Computed values

Within GGA-PBEsol, InBSb2 in P-4m2, #115 (-1.6% [001] uniaxial strain) is found to have a DOS within ~0.2 eV of EF of 0.122 states/eV per atom, an elastic strain energy of 1.486 meV per atom and a longitudinal stress in uniaxial tension (+) or compression (−) of -1.179 GPa.

Within HSE, Al2In2PAsSb2 in Fmm2, #42 (-1% [100] uniaxial strain) is found to have a minimum optical phonon frequency ω_min at the Γ point (imaginary modes negative) of 64.26 cm^-1.

Within GGA-PBEsol, Cs2SrMg2S4 in C2/m, #12 (remark: without LO-TO splitting) is found to have an ω_max(Γ) of 385 cm^-1.

Within vdW-DF3-opt2, Mg3CdS4 in P-43m, #215 is found to have a theoretical band gap Eg of 2.56 eV.

Within OFR2, Ta2WSiC4 in P3m1, #156 is found to have a formation energy per atom of 0.11 eV per atom.

Within HSE, Al4C2SSe in I-4, #82 is found to have a theoretical minimum direct band gap of 2.299 eV.

Within r²SCAN, LaAu5 in P4/mmm is found to have a cell volume per atom of 20.6 Å³/atom.

NbW in Cmme was studied in GGA-PBEsol, where its bulk modulus B equals 247 GPa.

K2NaBi in P63/mmc, #194 was studied in r²SCAN, where its cell volume per atom equals 39.6 Å³/atom.

Within GGA-PBEsol, FeAu7 in Fm-3m (remark: not the ground state; without LO-TO splitting) is found to have an ω_max(Γ) of 163 cm^-1.

Within HSE, Ag3In2GaS6 in C2/m is found to have a theoretical band gap Eg of 1.93 eV.

Within PET-OMat-S (machine-learned potential), MgZnSe2 in P-4m2 (at 2 GPa) is found to have a cell volume per atom of 24.4 Å³/atom.

Within r²SCAN, ZnTiO3 (zinc metatitanate) in P-1, #2 (+1% (001) biaxial strain) is found to have a cell volume per atom of 14.2 Å³/atom.

SnGe2SiTe8 in P-4, #81 was studied in HSE (remark: doubtful: it relaxed to a cell whose proportions differ from the given one's by over 8%), where its cell volume per atom equals 37.1 Å³/atom.

Within DD-PBE0, ScFBrI in R3m is found to have a theoretical minimum direct band gap of 3.051 eV.

Within DFT-LDA, KBaHgAs in F-43m, #216 (remark: doubtful: it includes the strain energy of another functional's geometry) is found to have a formation energy per atom of -0.64 eV per atom.